Within r2SCAN-L, CdAg2SiSeS3 (Pmn21) (element: Cd) is found to have a mean shielding of ¹¹³Cd of 3346 ppm and a spread of ¹¹³Cd's shielding between its sites of 0 ppm.